- TiNiSi-type DyPdAl: DFT-r2SCAN spectral reflectance R(λ) at 450 nm 54 %, spectral reflectance R(λ) at 550 nm 58 %, spectral reflectance R(λ) at 633 nm 59 %, spectral reflectance R(λ) at 650 nm 60 %